Computed values

According to r²SCAN on r²SCAN+rVV10 geometries, the adsorbed product of the step O-Mg(C5H5)* + O3 → O-Mg(C5H5O3)* (earlier: MgCp2 binds at O-H and loses Cp as CpH) on α-cristobalite SiO₂ (101) with silanol number αOH = 4.9 nm⁻² (single silanols) (surface coverage 0.61 nm⁻²) (remark: the product may have lower forms) has a ΔE_vac relative to the adsorbate-free surface of 0.35 eV. At the HISS level, interstitial Ta in wurtzite GaN (P6₃mc) (total spin moment of 1 μB in the +4 charge state and 0 μB in the +3 charge state, with a metastable structure in the +4 charge state) (remark: the same atoms are lower as another defect; an unsure charge correction; from an extrapolated curve; such barriers missed their lab check, and real ones can be far lower) shows an electron capture barrier Eb (classical, CCD, initial charge state q = +4) of 1.54 eV. According to PBEsol on r²SCAN geometries, In on Ta's site in amorphous Ni50Ta50 (mean over sites) (remark: not checked against measurements; a learned potential made the glass; only 2 sites gave a value; sites were chosen for an easy hop of the host's atom) has an impurity–vacancy binding energy with a neighboring V_Ta (positive values mean attraction) of 0.57 eV and an Em (hop into adjacent Ta vacancy) of 0.10 eV. According to rev-vdW-DF2, the reaction MoH2Cp2* + H* → MoHCp2* + H2* on Mo(321) precovered with 10.8 H per nm² (1.67 nm² cell) (remark: this method missed its lab check on clean surfaces' barriers; an adsorbate's ring lies on the surface, and has nearly left its metal; the barrier may be too high, as the path starts above the reactants' lowest state) has an activation energy relative to the separately adsorbed reactants of 2.25 eV. According to r²SCAN with half a core hole, an O atom (neighbours Ga at 1.88 Å (which has 4 O), Zn at 2.00 Å (4 O), In at 2.21 Å (6 O), Zn at 2.35 Å (4 O)) in In-Ga-Zn oxide (amorphous, 1:1:4 metal atomic ratio) (defect-free quenched configuration #6, spectral broadening 1 eV, measured ZnO peak used as the energy calibration standard) (remark: not checked against measurements; a learned potential made the glass) has an absolute height of the 1st of 4 peaks in the oxygen K-edge absorption spectrum of 1.27 Mb, a σ_peak (O K-edge, 2nd of 4 peaks) of 0.79 Mb, an O K-edge XAS peak height (absolute cross section, 3rd of 4 peaks) of 0.48 Mb and a maximum cross-section of the 4th of 4 peaks in the O K-edge absorption spectrum of 0.54 Mb. According to HSE06 on r²SCAN geometries, Sb-doped rutile GeO₂ (P42/mnm) with 6.25% of the Ge sites substituted (2.2×10²¹ cm⁻³) (without spin-orbit coupling, periodic arrangement of neutral dopant atoms, undoped bulk r2SCAN cell dimensions) (remark: not checked against measurements) has a number of conduction electrons per impurity atom of 1 and a computed undoped band-gap energy Eg0 of 3.719 eV. According to ωB97M-V//ωB97X-D3(BJ), the metathesis reaction ZrF₄ + BCl₃ → ZrClF₃ + BCl₂F in the gas phase (remark: not checked against measurements) has an enthalpy of the singlet transition state for step 1 of 2 relative to the separated reactants at 298 K of -12.7 kJ mol⁻¹. At the r2SCAN level, a Zn atom (bonded to 4 O; 3.23 Å from the defect) at an O vacancy with one H 2.2 Å away (charge -1; as H on metal; the missing O was bonded to 2 In and 1 Zn; the metals nearest to the vacant site are In at 1.6 Å, In at 1.8 Å, Zn at 2.3 Å, In at 3.2 Å and In at 3.3 Å) in amorphous In-Zn oxide (In:Zn = 1:1) (remark: not checked against measurements; a learned potential made the glass; the structure isn't a minimum in HSE06; it may ionize in a larger cell; metals trap two of the electrons, and in HSE06 such forms are almost never as stable as charge +1; without the cell's charged background, about 0.2 eV higher per unit of positive charge; with the core hole its sign may differ) shows an initial-state Zn 1s core-level binding energy shift relative to the Zn average in the defect-free film of 0.06 eV and a Zn 1s binding energy shift in the initial-state approximation, relative to the same atom without the defect of 0.16 eV. According to LC-ωPBE-D3(BJ)/SMD//B3LYP-D4, the aqueous reaction Si(OH)₂F-NHSiH₃ + F⁻ + NH₄⁺ (Si–N cleavage, silicon nitride cluster model) (associative route in 1 M pre-associated etchant with 3 extra explicit solvent waters) (remark: this method missed its lab check; the change with temperature is unreliable; ωB97M-V's Si-N barriers are far below those from measured etch rates) has a log10 of the Eyring rate constant per bond (s⁻¹) at 80 °C and 1 M preassociated etchant of 7.0. According to DD-PBE0 on HSE06 geometries, an Al-on-Si substitution adjacent to an O-on-C substitution in 4H-CSi (4H polytype, charge 0, spin 1/2, on the hexagonal site of C and the quasi-cubic site of Si, about C1 symmetry, nucleus: C with 4 Si at 1.87 to 1.89 Å, 4.6 Å from the atom with the most spin) has an isotropic HFCC for ¹³C of 19.8 MHz, an anisotropic ¹³C HFC A_aniso (A∥ = A_iso + 2A_aniso) of 1.59 MHz and a net spin within the atom's Voronoi cell of 0.017 electrons. According to transition-state theory on HSE06-D3(BJ)//r²SCAN+rVV10, the reaction Te(C2H5)2(g) → TeC2H5* + C2H5* (dissociative adsorption; TeC2H5 goes to the Sb atom and C2H5 to the Ga atom) at two bonded surface atoms (bare Ga and bare Sb) on clean (110) face of GaSb (surface supercell of 1.58 nm²) (remark: r2SCAN+rVV10 missed its lab check on barriers) has a log10(k/s⁻¹) from the adsorbed state at 400 °C of -0.2, a log10(k/s⁻¹) from the adsorbed state at 550 °C of 2.3 and a log10(k/s⁻¹) from the adsorbed state at 700 °C of 4.0. According to r²SCAN+rVV10, a freestanding HfO₂ membrane with (110) faces and 6 cation layers, derived from the tetragonal P42/nmc polymorph (indexing cell 3.6 Å × 3.6 Å × 5.2 Å, NH₃ uptake of 2 per 26 Å² per side) (remark: not checked against measurements; it may have no barrier to the lower form; sensitive to the arrangement of H; only metastable) has a vacuum-level difference ΔE_vac between the two sides (absolute value) of 0.02 eV. According to HSE06-D3(BJ)//r²SCAN+rVV10, the reaction CH3(g) + H* → CH4(g) (abstraction by a radical) at a surface N adatom on H-covered AlN(0001)-(2×2) surface with N adatoms (surface supercell of 1.00 nm²) (remark: r2SCAN+rVV10 missed its lab check on barriers; a higher saddle may lie on the way; an electron probably moves on adsorption; the barrier may be largely the molecule's release from another site; the surface has already gained unpaired spins) has an activation barrier from the adsorbed state of 1.24 eV. According to r2SCAN, an O atom (bonded to 2 In and 1 Zn; 2.82 Å from the defect) at an O vacancy (charge 0; the missing O was bonded to 1 In, 1 Ga and 1 Zn; nearest metals Zn at 1.5 Å, Ga at 1.7 Å, In at 2.5 Å, In at 3.1 Å and Ga at 3.4 Å) in amorphous In-Ga-Zn oxide (In:Ga:Zn = 3:2:1) (remark: such values missed their lab check; a learned potential made the glass) has a nuclear quadrupole coupling constant C_Q of ¹⁷O of 4.06 MHz and a quadrupole asymmetry parameter η of 0.79. At the r²SCAN+rVV10 on rev-vdW-DF2 geometries level, an ordered monolayer of the alcohol C4H10O (R-OH → RO* + H*, R = butyl, H* on a surface anion) on bare tetragonal SrTiO3(001), TiO2-ended (Γ = 3.3 molecules nm⁻², 1/cell) (remark: this kind of calculation missed its lab check; such changes were mostly too negative) shows a ΔΦ (vacuum level shift, no band bending) of -0.60 eV. According to optB88-vdW//rev-vdW-DF2, the reaction Ru(tmm)(CO)3* → Ru(CH2C(CH)CH2)(CO)3* + H* on Al-terminated RuAl(100) precovered with 3.1 CH3CH(CH2)CH3 per nm² (1.61 nm² cell, tmm: trimethylenemethane) (remark: the same calculation in rev-vdW-DF2 missed its lab check on clean surfaces' barriers) has an intrinsic activation energy of the surface step, from the adsorbed reactant of 1.37 eV, a transition-state energy referenced to the vapor-phase reactant of 0.00 eV and a transition-state energy relative to that on the clean surface, both referenced to the gas phase of 0.37 eV. At the HSE06 level, interstitial O near the interface of amorphous Al2O3 on amorphous SiO2 (0.3 Å into the amorphous SiO2 from interface 2, bonded to 1 Al + 1 O + 1 Si at charge 0, bonded to 3 Al at charge -2) (remark: one site in one model; its depth differs with its charge; this method missed its lab check; includes rebonding) shows a ΔQ = (Σ mi ΔR_i²)^½ between charge states 0 and -2 of 17.1 amu^½ Å. At the PBE0-D3(BJ)//ωB97X-D3(BJ) level, the gas-phase dissociative ionization e⁻ + Cu(nacnac)(N2) → Cu(N2)⁺ + nacnac + 2 e⁻ (nacnac: N,N'-dimethyl-2,4-pentanediiminato) (remark: not checked against measurements) shows a 0 K thermochemical threshold energy of 10.90 eV. According to r²SCAN with HSE06 band edges, a Nb-on-Al substitution in luzonite Ga₀.₇₅Al₀.₂₅As (alloy with an ordered atomic arrangement) (remark: such peaks were too low in GaN) has a vertical emission energy for radiative electron capture by the +1 state of 1.15 eV. At the TASK on r²SCAN geometries level, Si₃Ge (P-4m2) with a substitutional As concentration of 3.8×10²⁰/cm³ (1.04% of Si lattice sites) (ordered alloy, neutral dopant supercell, mm2 site bonded to 2 Si and 2 Ge, cell not relaxed after doping (undoped r2SCAN lattice), no spin-orbit) (remark: the same calculation in HSE06 missed its lab check; another form is close in energy, and other methods may prefer it) shows an optical effective mass of the undoped host in the rigid-band approximation at the same electron concentration of 0.433 m₀ and an unscreened intraband plasma energy ħω_p of the dopant-free host with the Fermi level rigidly shifted to the same electron density of 1.10 eV. According to rev-vdW-DF2, the reaction Ir(MeCp)* → Ir* + (MeCp)* on Ir(100) (remark: this method puts whole depositions too far uphill) has a ΔE of reaction with adsorbates at infinite separation of -0.06 eV. According to r²SCAN on HSE06 geometries, a Pt substitutional in cubic C (Fd3̄m) (charge -2, spin 1, about C3v symmetry, nucleus: C with 4 C at 1.48 to 1.56 Å and 1 Pt at 2.52 Å, 2.52 Å from the atom with the most spin, mean of 3 alike) (remark: the ground state is unsure) has a net spin within the atom's Voronoi cell of 0.019 electrons. According to rev-vdW-DF2, the band of the bend of OH bonded to two Al (mixed with the symmetric N-C stretch of CH3 bonded to N; rock of CH3 bonded to N; the higher in wavenumber of 2 such; one mode per cell) at the reacting site before the step O-H* + O-SiMe2(NMe2)* → (O)2SiMe2* + HNMe2 (earlier: SiMe2(NMe2)2 binds at O-H and loses NMe2 as HNMe2) on hydroxyl-terminated α-Al₂O₃(0001) (15.3 μ-OH/nm²) (simulation cell of 1.4 nm²) (remark: not checked against measurements) has an integrated IR absorption intensity per cell, polarised along the surface normal of 0.6 km/mol. At the RPBE//rev-vdW-DF2 level, the reaction RhCp(CO)2* → RhCp(CO)* + CO* on Rh(211) precovered with 7.3 CO per nm² (A = 1.78 nm²) shows an intrinsic activation energy of the surface step, from the adsorbed reactant of 0.14 eV, a transition-state energy referenced to the vapor-phase reactant of -0.04 eV and a transition-state energy relative to that on the clean surface, both referenced to the gas phase of 2.41 eV.